abstraction reaction AlCl₃ + GeH₃ → AlCl₂ + GeH₃Cl in the gas phase by ωB97X-D3(BJ) → d(Al-Cl) for the reacting bond of reactant 1 2.07 Å, Mayer bond order of the reacting Al-Cl bond in the first reactant 1.27, Hirshfeld charge of Al in the first reactant 0.54 e
ZB indium arsenide, cadmium at the indium position (Cd(In)), net charge -1 e by r2SCAN → off-centre shift of cadmium relative to the lattice site 0.00 Å
bare β-Ga₂O₃ (010) surface, Mo atom (bonded to 6 F, and to O of the surface) of intact adsorbed MoF6, adsorbed at a surface density of 0.73 × 10¹⁴ per cm² by r2SCAN ΔSCF on r2SCAN+rVV10 geometries (remark: not checked against measurements; the surface is metastable, as it has a lower form; partly dissociated, with a bond stretched by over 18%; at best metastable, as a reacted form is lower; a bond of the surface opens; less sure, as electrons probably drifted into a level that the hole pulls down; less sure for a transition metal in a compound) → ΔBE(Mo 3d5/2) vs. gas-phase MoF₆ (reference Mo bonded to 6 F) -3.94 eV, final-state relaxation contribution to the Mo 3d5/2 chemical shift from molybdenum bonded to 6 fluorine atoms in the free MoF₆ molecule -2.33 eV
an intermediate of the gas-phase ligand exchange VOCl3 + AlI3 → VOCl2I + AlClI2, singlet, with both the old and the new bonds by ωB97M-V//ωB97X-D3(BJ) (remark: not checked against measurements) → enthalpy at 298 K with respect to the infinitely separated reactants -40.5 kJ mol⁻¹
3R-molybdenum disulphide (R3m), iodine at the sulfur position (I(S)), substitutional site 3a, coordination number 3 with Mo ligands, mean bond length at the site 2.40 Å by DD-RSH-CAM → dNN(I–Mo) at q = 0 2.73 Å, I off-site displacement, q = 0 0.47 Å, dNN(I–Mo) at q = -1 2.82 Å, I off-site displacement, q = -1 0.52 Å
polar Pca2₁ Hf₀.₅Zr₀.₅O₂ containing Ca on 6.25% of cation sites together with compensating O-site vacancies on 3.12% of O sites, (111) film, in-plane biaxial strain -2%, a single quasi-random Hf₁₅Zr₁₅Ca₂O₆₂ configuration, best (lowest) unconstrained path found for reversing P in 32 f.u. by HSE06 on r2SCAN+rVV10 geometries → calculated E_gap (at the transition state) 5.5 eV
3C-silicon carbide (F4̄3m), magnesium at the silicon position (Mg(Si)), overall spin moment 1 μB when the defect charge is -1, 0 μB when it is -2 by DD-r2SCAN (remark: such barriers missed their lab check, and real ones can be far lower) → classical barrier to electron trapping by the defect in charge state -1, from configuration-coordinate curves 0.25 eV, Marcus electron-capture barrier, q = -1 0.34 eV, Marcus hole-capture barrier, q = -2 0.58 eV
TiSi₂O₆ in the amorphous state, one CO2 molecule, at one cell's bottleneck, in a ring of 2 Ti, 4 Si and 6 O atoms, centred 2.3 Å from the nearest atom of the undisturbed glass, closest contact C to O 2.51 Å, at the transition state by r2SCAN+rVV10 (remark: a learned potential made the glass; bonds of the glass change; for the intact gas, which may also react with the glass) → ω_harm of the guest (7th highest mode, fixed host) 170 cm^-1, ω_harm of the guest (8th highest mode, fixed host) 140 cm^-1
monoclinic HfO2 (P21/c), Si on Hf's site next to interstitial H, net spin 1 μB at charge 0 and 0 μB at charge -1 by r2SCAN (remark: one charge is never the lowest (negative U); from an extrapolated curve; such values missed their lab check) → ΔE_rel at q = 0, initial geometry q = -1 1.90 eV
amorphous In-Ga-O with In:Ga = 1:2, O atom (bonded to 3 Ga; to 1 In and 2 Ga without the defect; 2.97 Å from the defect) at an O vacancy holding one H (charge +1; as H on metal; the missing O was bonded to 3 Ga; nearest metals Ga at 1.7 Å, Ga at 1.9 Å, Ga at 2.2 Å, In at 3.2 Å and Ga at 3.7 Å) by HSE06 on r2SCAN geometries (remark: such values missed their lab check; a learned potential made the glass; includes a lasting rearrangement of the glass) → C_Q(¹⁷O) 4.79 MHz
H-covered Si(111), reaction GeCl4(g) + H* → GeCl3* + HCl(g) (exchange with a surface group; the two bonds swap partners) at a surface Si atom, 1.15 nm² cell by HSE06-D3(BJ)//r2SCAN+rVV10 with a ωB97M-V cluster correction (remark: not checked against measurements) → surface reaction barrier from the adsorbed reactant, E_act 2.52 eV, TS energy vs. separated reactants 2.12 eV, backward barrier from the adsorbed products 2.65 eV, overall barrier height, largest energy difference between any state and a later, higher one, counting desorption 2.52 eV
clean W(110) surface, surface W atom (bonded to 10 W, and to O of the adsorbate; 0.1 Å above the adsorbate-free surface's top heavy atom) beside intact adsorbed RuCpEt(CO)2, adsorbed at a surface density of 0.88 × 10¹⁴ per cm² by r2SCAN on r2SCAN+rVV10 geometries → W Bader charge (ground state) 0.26 e, Bader charge on W in the core-hole state, including the charge of the hole -0.30 e
breaking of the In-N bond in [In(OH)₃-NH₂]⁻ (a model cluster for InN under alkaline conditions) by H₃PO₄ in aqueous solution, extra explicit waters: 3, etchant: 1 M, path: new group binds to the metal first by ωB97M-V/SMD//B3LYP-D4 (remark: this method missed its lab check; the metal has fewer neighbors than in many solids, so may react far more easily than its film; the metal may hold too few waters; ωB97M-V's barriers on metals are below measured ones) → Gibbs free energy of activation ΔG‡ at 25 °C for the greatest climb from the reactants or any previously reached minimum (whether or not on the path) 50.2 kJ mol⁻¹
gaseous Hf(NEtMe)2, name: bis(ethylmethylamido)hafnium by G0W0@ωB97X-D3(BJ)//ωB97X-D3(BJ) (remark: not checked against measurements) → binding energy of the occupied level numbered 13 from the HOMO, degenerate sets counted once 15.9 eV, binding energy of the occupied level numbered 14 from the HOMO, degenerate sets counted once 16.2 eV, binding energy of the occupied level numbered 15 from the HOMO, degenerate sets counted once 19.2 eV, binding energy of the occupied level numbered 16 from the HOMO, degenerate sets counted once 21.6 eV, binding energy of the occupied level numbered 17 from the HOMO, degenerate sets counted once 23.8 eV, binding energy of the occupied level numbered 18 from the HOMO, degenerate sets counted once 27.0 eV
SiH₃ on Rh(111) precovered with C5HF6O2 (hfac) at 1.3 per nm², 1.57 nm² cell, hfac: hexafluoroacetylacetonate by optB88-vdW//rev-vdW-DF2 (remark: the same calculation in rev-vdW-DF2 missed its lab check on clean surfaces) → formation energy referenced to gas-phase SiH₄ and H₂ -2.21 eV
an antiparallel bilayer of CdCl2 on HfSe2 in AbC AcB stacking, sites lettered from the bottom, anions in capitals, strained to a common lattice by HSE06-D3(BJ) on r2SCAN+rVV10 geometries (remark: not checked against measurements) → electrostatic potential offset between vacuum plateaus (top minus bottom) 42.7 mV
regular Si atom (as a self-trapping site) near the interface of HfO2/SiO2 on Si(001) (model 2), O-coordinated site (CN = 4) in a-HfO₂, d = 0.5 Å from interface 2, the first SiO₂/HfO₂ junction by r2SCAN (remark: one site in one model; shallow levels aren't counted) → single stable charge state over the full range of EF in the Si gap 0.00 e
ditungsten nitride (I4₁/amd), potassium at the tungsten position (K(W)) by r2SCAN (remark: not checked against measurements; the host's order may not be its lowest; the ideal crystal is unstable in this method) → heat of solution of potassium (references: bulk K and bulk W) 3.02 eV
IGZO (P2/m), silicon–zinc complex (Si(Ga)–Zn(Ga)), no cation disorder, net spin moment per supercell 1 μB in charge state +1 and 0 μB in charge state 0 by HISS (remark: such values missed their lab check) → ΔE_rel at q = +1, initial geometry q = 0 1.06 eV, S (q = +1, from the q = 0 geometry) 33, effective phonon energy at charge +1, +1/0 configuration coordinate 27 meV, ΔE_rel at q = 0, initial geometry q = +1 1.39 eV, S (q = 0, from the q = +1 geometry) 40, effective phonon energy at charge 0, +1/0 configuration coordinate 31 meV
wurtzite ZnO with Na on 4.17% of the cation sites and compensating vacancies on 2.08% of the O sites, σ = 0, Zn₄₆Na₂O₄₇ SQS (one configuration), homogeneous P reversal, wurtzite → h-BN-like → inverted wurtzite by LDA (remark: the same calculation in r2SCAN+rVV10 missed its lab check; real films switch at far lower fields) → Ec,int from the path's maximum slope, forward direction 17.7 MV/cm, backward-switching intrinsic Ec, from the steepest gradient of the energy–polarization path 18.4 MV/cm
dissociation of adsorbed (CH₃)₃CNH₂ into CH₃C(CH₂)(CH₃)NH₂* and H* on Ru(0001) bearing 1.3 2,4-dimethylpentadienyl per nm², 1.59 nm² cell, dmpd: 2,4-dimethylpentadienyl by r2SCAN+rVV10//rev-vdW-DF2 (remark: the same calculation in rev-vdW-DF2 missed its lab check on clean surfaces' barriers) → activation energy from the adsorbed reactant 0.61 eV
the aqueous cleavage of the Si-N bond of Si(OH)3-N(SiH3)2 (a cluster model of silicon nitride) by H3PO4, 3 further explicit waters, etchant at 1 mol/L, associative path by ωB97M-V/C-PCM//B3LYP-D4 (remark: this method missed its lab check) → Gibbs free energy of association of the separated reactants into the reactant complex at 25 °C 8.7 kJ mol⁻¹
HZO (Cmmm), platinum at the hafnium position (Pt(Hf)) by HSE06 (remark: a charge may not be stable) → zero-phonon transition energy for hole capture by the q = -1 defect 3.30 eV, E_rel (h⁺ capture at q = -1) 1.69 eV, average phonon energy for hole capture in charge state -1 58 meV, Huang–Rhys factor S (lower bound, hole capture, q = -1) 29.0, classical barrier for nonradiative hole capture in charge state -1 0.38 eV, emission peak energy for radiative hole capture in charge state -1 1.61 eV
tausonite (STO), gadolinium at the titanium position (Gd(Ti)) by DD-RSH-CAM (remark: this method missed its lab check) → highest thermodynamically stable charge state 1 e, lowest stable net charge -1 e
rhodium aluminide (Pm3̄m), tantalum at the aluminum position (Ta(Al)) by r2SCAN (remark: not checked against measurements; may not be converged with the cell's size) → heat of solution of tantalum (references: bulk Ta and bulk Al) 1.96 eV
hydroxylated monoclinic ZrO₂ (001) with a bridging OH density of 7.5 nm⁻², reaction O-Ti(OiPr)3* + H2O → O-Ti(OH)(OiPr)2* + iPrOH (co-reactant's ligand exchange; following O-H* + Ti(OiPr)4 → O-Ti(OiPr)3* + iPrOH; the grafted Ti is bonded to two O and one OH of the surface), lateral cell size 1.07 nm² by HSE06-D3(BJ)//r2SCAN+rVV10 → vacuum-referenced LUMO level of the slab after the step and desorption of any gaseous product -1.72 eV
clean (2×2)-reconstructed GaAs(111)A surface, neutral Bi atom on As's site, lateral cell area of 1.66 nm² by HSE06-D3(BJ)//r2SCAN+rVV10 (remark: r2SCAN+rVV10 missed its lab check) → E_seg, 6th → 2nd atomic layer (4-fold site), negative if favorable -0.31 eV, E_seg (layer 6 → layer 2, threefold site), negative if favorable -0.62 eV, segregation energy to the 4th atomic layer from the 6th (negative = energetically favored) -0.09 eV
amorphous multicomponent oxide with In, Ga and Zn cations in a mole ratio of 3:1:2, O atom (bonded to 3 In and 1 Zn; 3.95 Å from the defect) at interstitial H (charge -1; as a hydroxyl; nearest metals Ga at 2.3 Å, In at 2.6 Å, In at 2.8 Å, In at 2.8 Å and Ga at 3.0 Å) by r2SCAN (remark: not checked against measurements; a learned potential made the glass; it may ionize in a larger cell; metals trap two of the electrons, and in HSE06 such forms are almost never as stable as charge +1; without the cell's charged background, about 0.2 eV higher per unit of positive charge; with the core hole its sign may differ) → ΔEB(O 1s, initial state) with respect to the pristine-film O average 0.40 eV, ΔEB(O 1s, initial state) with respect to the same site in the defect-free cell 0.18 eV
the reaction chd* → cyclo[CH2CHCHCHCHCH]* + H* on Mo(110) precovered with 10.7 O per nm², 1.12 nm² cell, chd: 1,3-cyclohexadiene by harmonic transition-state theory on RPBE//rev-vdW-DF2 (remark: the layer has a lower arrangement that the search missed; the layer rearranges into a higher form than its reference, and a lower one may exist; any barrier to entering the layer is left out; may be too fast, as any rise to the separated fragments isn't counted) → log10(sr) at 300 °C, with sr the reactive sticking coefficient without blocking by the layer -7.8
amorphous In-Ga-Zn oxide (In:Ga:Zn = 4:1:1), hydroxyl's O at interstitial H (charge +1) by HSE06 ΔSCF on r2SCAN geometries (remark: a learned potential made the glass; some sites aren't minima in HSE06; some sites include a lasting rearrangement of the glass) → 1σ of the O 1s CLS (N = 30 sites) 0.42 eV
transition state of the gas-phase reaction MoH2Cp2 + C6H5OH → MoH2(OC6H5)Cp + CpH, singlet path; second reactant: a molecular model of a phenolic hydroxyl; surface modeled: an oxidised carbon mask, or a resist by ωB97X-D3(BJ) → magnitude of the imaginary wavenumber 1324 cm^-1, net charge of the first reactant fragment from Hirshfeld population analysis 0.12 e
H interstitial near the interface between Al₂O₃ and In-terminated InAs(001), 7.1 Å into the InAs from interface 1, the upper cation-terminated (001) face of InAs against Al2O3, bonded to 1 As at charge +1, bonded to 1 In at charge -1, Fermi level at the VBM of InAs, against H2 molecules by HSE06 (remark: one site in one model; its depth differs with its charge; not checked against measurements) → formation energy of the -1 charge state 2.28 eV